Calculated properties

Q: What does DFT-r2SCAN give for Al4CoIrY2 [Amm2]?
A: The states at the Fermi level per eV per atom of its element (Y 4d) is 0.79, the states at the Fermi level per eV per atom of its element (Co 3d) is 0.99, the states at the Fermi level per eV per atom of its element (Ir 5d) is 0.37 and the states at the Fermi level per eV per atom of its element (Al 3p) is 0.45.

Task: estimate the DFT-r2SCAN result for Co4HfMg [F-43m].
Answer: states at the Fermi level per eV per atom of its element (Hf 5d) 0.56 and states at the Fermi level per eV per atom of its element (Co 3d) 1.48

Task: estimate the DFT-r2SCAN result for Ag4PdPt [Pmmm].
Answer: states at the Fermi level per eV per atom of its element (Pd 4d) 0.25, states at the Fermi level per eV per atom of its element (Pt 5d) 0.36 and states at the Fermi level per eV per atom of its element (Ag 4d) 0.048

Task: estimate the DFT-r2SCAN result for Ni4IrGa5 [P4/mmm].
Answer: states at the Fermi level per eV per atom of its element (Ni 3d) 0.50, states at the Fermi level per eV per atom of its element (Ir 5d) 0.33, states at the Fermi level per eV per atom of its element (Ga 4s) 0.045 and states at the Fermi level per eV per atom of its element (Ga 4p) 0.21

Task: estimate the DFT-r2SCAN result for Al4Pd2Sr3 [C2/m].
Answer: states at the Fermi level per eV per atom of its element (Sr 4d) 0.52, states at the Fermi level per eV per atom of its element (Pd 4d) 0.16 and states at the Fermi level per eV per atom of its element (Al 3p) 0.64

Task: estimate the DFT-r2SCAN result for Ge4Ho2Nb3 [Pnma].
Answer: states at the Fermi level per eV per atom of its element (Ho 5d) 0.24, states at the Fermi level per eV per atom of its element (Nb 4d) 0.64, states at the Fermi level per eV per atom of its element (Ge 4s) 0.005 and states at the Fermi level per eV per atom of its element (Ge 4p) 0.096

Q: What does DFT-r2SCAN give for Au3Hf2Pt3 [R32]?
A: The states at the Fermi level per eV per atom of its element (Hf 5d) is 0.65, the states at the Fermi level per eV per atom of its element (Pt 5d) is 0.28 and the states at the Fermi level per eV per atom of its element (Au 5d) is 0.095.

Q: What does DFT-r2SCAN give for CoY2Zn [P2_1/m]?
A: The states at the Fermi level per eV per atom of its element (Y 4d) is 0.75, the states at the Fermi level per eV per atom of its element (Co 3d) is 0.75 and the states at the Fermi level per eV per atom of its element (Zn 3d) is 0.013.

Task: estimate the DFT-r2SCAN result for Al5Co2PdTi2 [P4/mbm].
Answer: states at the Fermi level per eV per atom of its element (Ti 3d) 0.62, states at the Fermi level per eV per atom of its element (Co 3d) 0.34, states at the Fermi level per eV per atom of its element (Pd 4d) 0.21 and states at the Fermi level per eV per atom of its element (Al 3p) 0.16

Task: estimate the DFT-r2SCAN result for Al2HfRu3 [P4/mmm].
Answer: states at the Fermi level per eV per atom of its element (Hf 5d) 0.22, states at the Fermi level per eV per atom of its element (Ru 4d) 0.96 and states at the Fermi level per eV per atom of its element (Al 3p) 0.20

Q: What does DFT-r2SCAN give for Al2Pt8Zn [C2/m]?
A: The states at the Fermi level per eV per atom of its element (Pt 5d) is 0.69, the states at the Fermi level per eV per atom of its element (Zn 3d) is 0.010 and the states at the Fermi level per eV per atom of its element (Al 3p) is 0.18.

Task: estimate the DFT-r2SCAN result for Ir2PdSn4 [R-3m].
Answer: states at the Fermi level per eV per atom of its element (Ir 5d) 0.45, states at the Fermi level per eV per atom of its element (Pd 4d) 0.23, states at the Fermi level per eV per atom of its element (Sn 5s) 0.058 and states at the Fermi level per eV per atom of its element (Sn 5p) 0.30

Q: What does DFT-r2SCAN give for Fe5V6W [Immm]?
A: The states at the Fermi level per eV per atom of its element (V 3d) is 0.90, the states at the Fermi level per eV per atom of its element (W 5d) is 0.24 and the states at the Fermi level per eV per atom of its element (Fe 3d) is 0.41.

Task: estimate the DFT-r2SCAN result for In2Mg6Rh [P-62m].
Answer: states at the Fermi level per eV per atom of its element (Rh 4d) 0.23, states at the Fermi level per eV per atom of its element (In 5s) 0.055 and states at the Fermi level per eV per atom of its element (In 5p) 0.55

Q: What does r2SCAN+rVV10 give for Ce2K3Se6Th [C2/m]?
A: The states at the Fermi level per eV per atom of its element (Ce 5d) is 0.81, the states at the Fermi level per eV per atom of its element (Ce 4f) is 2.26, the states at the Fermi level per eV per atom of its element (Th 6d) is 0.94, the states at the Fermi level per eV per atom of its element (Th 5f) is 0.28 and the states at the Fermi level per eV per atom of its element (Se 4p) is 0.048.

Task: estimate the DFT-r2SCAN result for LaNi2Pt3 [P6/mmm].
Answer: states at the Fermi level per eV per atom of its element (La 5d) 0.29, states at the Fermi level per eV per atom of its element (La 4f) 0.052, states at the Fermi level per eV per atom of its element (Ni 3d) 0.93 and states at the Fermi level per eV per atom of its element (Pt 5d) 0.56

Q: What does DFT-r2SCAN give for AuCa2Zn6 [P-3m1]?
A: The states at the Fermi level per eV per atom of its element (Ca 3d) is 0.67, the states at the Fermi level per eV per atom of its element (Au 5d) is 0.085 and the states at the Fermi level per eV per atom of its element (Zn 3d) is 0.008.

Task: estimate the DFT-r2SCAN result for Al8La3Y [P3m1].
Answer: states at the Fermi level per eV per atom of its element (La 5d) 0.91, states at the Fermi level per eV per atom of its element (La 4f) 0.11, states at the Fermi level per eV per atom of its element (Y 4d) 1.05 and states at the Fermi level per eV per atom of its element (Al 3p) 0.35

Q: What does DFT-r2SCAN give for CrGa3Ge2Y3 [P-62m]?
A: The states at the Fermi level per eV per atom of its element (Y 4d) is 0.32, the states at the Fermi level per eV per atom of its element (Cr 3d) is 0.30, the states at the Fermi level per eV per atom of its element (Ga 4s) is 0.010, the states at the Fermi level per eV per atom of its element (Ga 4p) is 0.11, the states at the Fermi level per eV per atom of its element (Ge 4s) is 0.012 and the states at the Fermi level per eV per atom of its element (Ge 4p) is 0.085.

Task: estimate the DFT-r2SCAN result for NiRh3Sb4Sr2 [P-4m2].
Answer: states at the Fermi level per eV per atom of its element (Sr 4d) 0.39, states at the Fermi level per eV per atom of its element (Ni 3d) 0.78, states at the Fermi level per eV per atom of its element (Rh 4d) 0.61, states at the Fermi level per eV per atom of its element (Sb 5s) 0.047 and states at the Fermi level per eV per atom of its element (Sb 5p) 0.40

Task: estimate the DFT-r2SCAN result for Ba2Ca3Si7 [P-62m].
Answer: states at the Fermi level per eV per atom of its element (Ba 5d) 0.30, states at the Fermi level per eV per atom of its element (Ca 3d) 0.25 and states at the Fermi level per eV per atom of its element (Si 3p) 0.14

Task: estimate the DFT-r2SCAN result for Ca2P3Pd6 [P-62m].
Answer: states at the Fermi level per eV per atom of its element (Ca 3d) 0.16, states at the Fermi level per eV per atom of its element (Pd 4d) 0.18 and states at the Fermi level per eV per atom of its element (P 3p) 0.25

Q: What does DFT-r2SCAN give for Ca2MgNZn [P4/mmm]?
A: The states at the Fermi level per eV per atom of its element (Ca 3d) is 0.42, the states at the Fermi level per eV per atom of its element (Zn 3d) is 0.003 and the states at the Fermi level per eV per atom of its element (N 2p) is 0.18.

Q: What does DFT-r2SCAN give for La2Ru12Si7 [P-6]?
A: The states at the Fermi level per eV per atom of its element (La 5d) is 0.49, the states at the Fermi level per eV per atom of its element (La 4f) is 0.10, the states at the Fermi level per eV per atom of its element (Ru 4d) is 1.20 and the states at the Fermi level per eV per atom of its element (Si 3p) is 0.18.